* gas-phase dissociative ionization e⁻ + PMe2(NEtMe) → PMe2⁺ + NEtMe + 2 e⁻: ωB97M-V//ωB97X-D3(BJ) (remark: not checked against measurements) reaction threshold energy from thermochemistry at 0 K 10.73 eV
* the gas-phase ion-pair formation e⁻ + CoCl(CO)3 → CoCl(CO)2⁻ + CO⁺ + e⁻: CCSD(T)//ωB97X-D3(BJ) (remark: not checked against measurements; some of this molecule's thresholds have a large triples correction; a ground state's spin is unsure) reaction threshold energy from thermochemistry at 0 K 13.00 eV
* gas-phase dissociative ionization e⁻ + Nb(NtBu)(OH) → Nb(OH) + NtBu⁺ (rearranged) + 2 e⁻: CCSD(T)//ωB97X-D3(BJ) (remark: not checked against measurements; a ground state's spin is unsure) reaction threshold energy from thermochemistry at 0 K 11.79 eV
* gas-phase dissociative ionization e⁻ + YH(NMe2)2 → Y(NMe2)2 + H⁺ + 2 e⁻: CCSD(T)//ωB97X-D3(BJ) (remark: not checked against measurements) reaction threshold energy from thermochemistry at 0 K 16.64 eV
* gas-phase dissociative electron attachment e⁻ + OsCp2 → OsCp + Cp⁻: CCSD(T)//ωB97X-D3(BJ) (remark: not checked against measurements; a structure keeps a stray imaginary mode) reaction threshold energy from thermochemistry at 0 K 4.86 eV
* the gas-phase dissociative electron attachment e⁻ + NbF4(NEtMe) → NbF4 + NEtMe⁻: PBE0-D3(BJ)//ωB97X-D3(BJ) (remark: not checked against measurements) reaction threshold energy from thermochemistry at 0 K 2.48 eV
* the gas-phase dissociative ionization e⁻ + CrCpF → CrF + Cp⁺ + 2 e⁻: CCSD(T)//ωB97X-D3(BJ) (remark: not checked against measurements) reaction threshold energy from thermochemistry at 0 K 11.82 eV
* gas-phase dissociative electron attachment e⁻ + Co(acac)(C4H6) → Co(C4H6) + acac⁻, acac: acetylacetonato, ligand: butadiene: B2GP-PLYP-D3(BJ)//ωB97X-D3(BJ) (remark: not checked against measurements; a ground state's spin is unsure) reaction threshold energy from thermochemistry at 0 K 1.64 eV
* gas-phase dissociative ionization e⁻ + BCl3(NMe3) → BCl3⁺ + NMe3 + 2 e⁻: CCSD(T)//ωB97X-D3(BJ) (remark: not checked against measurements) reaction threshold energy from thermochemistry at 0 K 12.96 eV
* gas-phase dissociative electron attachment e⁻ + Cu(dmae)2 → Cu(dmae)⁻ + dmae, dmae: 2-dimethylaminoethoxo: B2GP-PLYP-D3(BJ)//ωB97X-D3(BJ) (remark: not checked against measurements) reaction threshold energy from thermochemistry at 0 K 2.93 eV
* gas-phase ion-pair formation e⁻ + SeMe(tBu) → Se(tBu)⁻ + CH3⁺ + e⁻: CCSD(T)//ωB97X-D3(BJ) (remark: not checked against measurements) reaction threshold energy from thermochemistry at 0 K 10.52 eV
* gas-phase dissociative ionization e⁻ + La(OH)(OiPr)2 → La(OH)(OiPr) + OiPr⁺ (rearranged) + 2 e⁻: r²SCAN-D4//ωB97X-D3(BJ) (remark: not checked against measurements) reaction threshold energy from thermochemistry at 0 K 10.16 eV